DFT results

clean silicon (001) 2×1 surface under an equibiaxial in-plane strain of +1.5%, reaction AsH3(g) → AsH2* + H* (dissociative adsorption) at the two atoms of one dimer (bare Si and bare Si), 2.44 nm² cell
functional: transition-state theory on rev-vdW-DF2//r2SCAN+rVV10
remark: r2SCAN+rVV10 missed its lab check on barriers
log10 of the gas-surface reaction rate in s⁻¹ per free site at a reactant gas pressure of 1 Torr and 400 °C: 4.5
log10 of the gas-surface reaction rate in s⁻¹ per free site at a reactant gas pressure of 1 Torr and 600 °C: 4.1
log10 of the gas-surface reaction rate in s⁻¹ per free site at a reactant gas pressure of 1 Torr and 800 °C: 3.9
log10 of the gas-surface reaction rate in s⁻¹ per free site at a reactant gas pressure of 1 Torr and 1000 °C: 3.7
log₁₀ of the first-order rate constant for reaction from the adsorbed state, in s⁻¹, at 400 °C: 9.2
log₁₀ of the first-order rate constant for reaction from the adsorbed state, in s⁻¹, at 600 °C: 10.0